wurtzite AlN with 8.33% Zn and 8.33% Si on the cation sublattice ((0001) film, +1% biaxial strain, Al₄₀Zn₄Si₄N₄₈ SQS cell, homogeneous polarization switching via the h-BN-like structure) was studied in DFT (LDA) (remark: the same calculation in r2SCAN+rVV10 missed its lab check; real films switch at far lower fields), where its intrinsic switching field from the maximum slope of the energy path, forward equals 32.8 MV/cm and its intrinsic E_c from the steepest slope of the path (backward) equals 33.5 MV/cm.